Calculated properties

Calculations on a neutral Al vacancy in 2H-AlN (under +2.4% of biaxial strain in the (0001) plane, 48-atom cell, N-rich) with PBE+D3(BJ) (remark: doubtful: it includes the strain energy of another functional's geometry) yield an E_form of 6.36 eV. Calculations on a (110)-oriented surface of TiSi (Fm-3m) (7.2 Å film) with SevenNet-0 (machine-learned potential) yield a surface energy per unit area of 1.62 J/m^2.